Simulation summary

[DFT-PBEsol] paratellurite (O₂Te): ΔE relative to P41212 = 0.01 meV per atom
[BKS (force field)] O₂Si in I4₁/amd, no. 141: ΔE relative to P41212 = -147.1 meV per atom